First-principles data

[r2SCAN+rVV10] orthorhombic CuSbSe3 (Cmc21), 121Sb Mössbauer parameters: Sb IS vs. InSb = -3.17 mm/s, Sb Mössbauer quadrupole coupling constant e²qQ = 2.88 mm/s, principal EFG component V_zz at the Sb site = -6.57 ×10²¹ V/m², (V_xx − V_yy)/V_zz at the Sb site = 0.54
[DFT (r2SCAN)] SrRh2Ga2B (P4/mmm): average partial charge on strontium by Bader partitioning = 1.36 e, average partial charge on rhodium by Bader partitioning = -0.62 e, average partial charge on gallium by Bader partitioning = 0.00 e, average partial charge on boron by Bader partitioning = -0.12 e
[DFT (r2SCAN)] monoclinic La2Pt6Sn (C2/m): ΔE_f = -0.96 eV/atom
[DFT (r2SCAN)] orthorhombic Cs3ReO5 (Cmcm): K_0 = 32 GPa
[DFT (r2SCAN)] orthorhombic NpSi (Pnma): magnetic moment at the Np site = 3.86 μB, magnetic moment at the Si site = -0.04 μB
[DFT (r2SCAN)] La2Pt5Zn3 (Ibam): number of electrons in occupied 5d states per La atom = 2.1, occupied La 5d band centre relative to E_F = -3.16 eV, number of electrons in occupied 4f states per La atom = 0.2, occupied La 4f band centre relative to E_F = -2.21 eV, number of electrons in occupied 5d states per Pt atom = 9.2, occupied Pt 5d band centre relative to E_F = -3.21 eV
[r2SCAN+rVV10] hexagonal La6PdSb2 (P-62m): saturation magnetisation μ_0M_s = 0.035 T, spin polarization at the Fermi level = -19 %
[DFT (r2SCAN)] Ag9Ge2O8(NO3) (P1): average QTAIM atomic volume of Ag = 18.8 Å^3, average QTAIM atomic volume of Ge = 7.7 Å^3, average QTAIM atomic volume of N = 5.7 Å^3, average QTAIM atomic volume of O = 12.8 Å^3
[r2SCAN+rVV10] orthorhombic CsI2Br (Pnma): energy separation between the two highest valence bands = 0.00 eV
[DFT (r2SCAN)] tetragonal BaRhAl4Si2 (P4/mmm): principal EFG component V_zz at the Al site = 2.72 ×10²¹ V/m², (V_xx − V_yy)/V_zz at the Al site = 0.57, absolute value of the nuclear quadrupole coupling constant of aluminum = 9.63 MHz, highest nuclear quadrupole resonance frequency of aluminum = 2.74 MHz, principal EFG component V_zz at the Si site = 2.24 ×10²¹ V/m², (V_xx − V_yy)/V_zz at the Si site = 0.00
[DFT (r2SCAN)] YCo3P2 (Pmmn): Y 4d partial density of states at the Fermi level per eV per Y atom = 0.47, Co 3d partial density of states at the Fermi level per eV per Co atom = 0.56, P 3p partial density of states at the Fermi level per eV per P atom = 0.18
[r2SCAN+rVV10] monoclinic Ca4BiI5 (C2/m): minimum calcium–bismuth bond distance d_min = 3.10 Å, minimum calcium–iodine bond distance d_min = 3.13 Å